Simulation summary

We ran r²SCAN on wurtzite GaN with 41.7% Lu on the cation sublattice (σ = 0, monodomain, single SQS configuration, Ga28Lu20N48) (remark: not checked against measurements) and found that its e33 is 1.77 C m⁻², its e31 is -0.55 C m⁻², its e15 is -0.25 C m⁻² and its effective piezoelectric stress coefficient e31,f of a clamped film is -1.62 C m⁻².

We ran harmonic transition-state theory on optB88-vdW//rev-vdW-DF2 on SiH4* → SiH3* + H* on Si-terminated C54-TiSi2(111) with preadsorbed N(CH3)2 at 3.7 nm⁻² (surface cell area 1.36 nm²) (remark: the same calculation in rev-vdW-DF2 missed its lab check on clean surfaces' barriers; the barrier may be far too high, as the top wasn't joined to the reactant; no saddle, as the path falls straight to the products) and found that its log10(k_rev/s⁻¹) at 300 °C, per site at unit coverages is 5.8 and its common logarithm of the reaction probability per surface collision from the gas phase at 300 °C, layer blocking not included is -6.1.

When monoclinic (P21/c) HfO2 with Sr on 3.12% of the cation sites and compensating vacancies on 1.56% of the O sites (stress-free, one quasi-random Hf31SrO63 cell) is calculated with LDA (remark: not checked against measurements), the smallest pseudocubic lattice constant is 5.059 Å, the intermediate edge length of the pseudocubic cell is 5.155 Å and the long-axis lattice parameter of the pseudocubic cell is 5.227 Å.

When a bilayer of MoSSe (S-Mo-Se from the bottom) on WSe2 in AbA BaB stacking (sites lettered from the bottom, anions in capitals, strained to a common lattice) is calculated with rev-vdW-DF2 with spin-orbit coupling (remark: not checked against measurements), the K-point valence band edge referenced to the upper vacuum level is -4.464 eV, the proportion of the valence-band-edge state localised in layer 1 from the bottom is 99 %, the proportion of the valence-band-edge state localised in layer 2 from the bottom is 1 %, the CB edge position (K point) vs. top vacuum level is -4.020 eV, the CBM weight on layer 1 from the bottom is 0.00 % and the CBM weight on layer 2 from the bottom is 100 %.

We ran optB88-vdW//rev-vdW-DF2 on the reaction SiOC(CH3)(CHC(CH3)(O))* → acac* + Si* on Ni/Si-terminated NiSi(010) (axes b < a < c) (acac: acetylacetonate) (remark: not checked against measurements) and found that its energy change of the surface reaction, each species adsorbed on its own is -0.40 eV.

We ran B2GP-PLYP-D3(BJ)//ωB97X-D3(BJ) on gaseous Ta(NEtMe) (name: (ethylmethylamido)tantalum) (remark: not checked against measurements; spin-contaminated; a ground state's spin is unsure) and found that its adiabatic ionization potential with rearrangement of the cation is 6.39 eV.

When an Au substitutional on Mo (AuMo) in dimolybdenum nitride [I4_1/amd, No. 141] is calculated with r²SCAN (remark: not checked against measurements; the host's order may not be its lowest; the perfect host can distort, which makes this less sure; may not be converged with the cell's size), the solution energy of Au relative to bulk Au and bulk Mo is 1.67 eV.

When the reaction Rh(EtCp)(chd)* → Rh(cyclo[C(CHCH3)CHCHCHCH])(chd)* + H* on Rh(111) precovered with 10.2 H per nm² (1.57 nm² cell, chd: 1,3-cyclohexadiene) is calculated with harmonic transition-state theory on rev-vdW-DF2 (remark: this method missed its lab check on clean surfaces' barriers; may be too fast, as any rise to the separated fragments isn't counted), the log10 kf(200 °C) in s⁻¹ is 10.4, the log10 kf(300 °C) in s⁻¹ is 10.8 and the log10 kf(400 °C) in s⁻¹ is 11.1.

When rutile TiO2 with 7 Ge for Ti in 8 formula units (one quasi-random cell, stress-free, space group Immm) is calculated with DD-PBE0 on r²SCAN+rVV10 geometries (remark: not checked against measurements), the calculated band gap is 4.20 eV.

We ran GGA-PBEsol on perovskite CaTiO3 with 2 Sc for Ti and 1 O vacancy in 8 formula units (lowest arrangement found, stress-free, space group P1, pseudocubic axes a ≤ b ≤ c) (remark: the same calculation in PBEsol on the r2SCAN+rVV10 structure missed its lab check) and found that its ε∞ along a is 5.33, its electronic dielectric constant ε∞ along b is 5.34 and its optical permittivity ε∞ along c is 5.08.

We ran scalar-relativistic r²SCAN on the N–Ne pair (neutral atoms, isolated) (different orbitals for different spins, lowest state found) and found that its N↑ − N↓ at 0.7 Å separation is 1, its N↑ − N↓ at 0.8 Å separation is 1, its N↑ − N↓ at 0.9 Å separation is 1, its N↑ − N↓ at 1 Å separation is 1, its N↑ − N↓ at 1.1 Å separation is 1 and its N↑ − N↓ at 1.2 Å separation is 1.

When aqueous C2F3O2⁻ (singlet; ligand, in any protonation state: trifluoroacetate) is calculated with ωB97M-V/SMD//B3LYP-D4 with no outer waters, the E_HOMO is -10.246 eV, the LUMO energy level (E_LUMO, potentially a diffuse state) is 1.077 eV, the ΔG_solv (implicit solvent) is -242.4 kJ mol⁻¹ and the total dipole moment (COM origin) is 6.32 D.

We ran RPBE on the Σ13 [-111] STGB with a (431) boundary plane in FCC Al (remark: not checked against measurements) and found that its work of separation is 1.34 J/m².

We ran r²SCAN+rVV10 on Y in place of Al at the 180° domain wall on (21-30) in wurtzite AlN (an IDB* with a kink every 2½ cells, whose step moves those kinks, at +4% biaxial strain across the polar axis, charge 0, one defect per 83 Å² of wall) (remark: not checked against measurements) and found that its E_bind (defect–wall, positive when attractive) is 0.187 eV and its defect energy offset between the two domains, magnitude is 0.000 eV.

When gaseous MnO(OH)2 (name: dihydroxooxomanganese) is calculated with PBE0-D3(BJ)//ωB97X-D3(BJ) (remark: not checked against measurements; the double hybrid and the other functionals disagree), the EA_v is 1.30 eV.

When one Ne atom in borophosphosilicate glass with three B and two P to 14 Si (modelled as Si28B6P4O75) (at one cell's bottleneck, in a ring of 5 Si, 1 B, 1 P and 7 O atoms, centred 2.04 Å from the nearest atom of the undisturbed glass, closest contact Ne to O 2.45 Å) is calculated with r²SCAN+rVV10 (remark: not checked against measurements; the glass is a bond-switching model; the top is approximate, as no saddle converged), the permeation barrier (highest point on the lowest-barrier path through the glass, relative to the free gas) is 0.22 eV, the energy barrier for diffusion along the easiest path through the glass (highest point minus lowest-energy site) is 0.37 eV and the permeation-barrier zero-point correction ΔE_ZPE is 0.02 eV.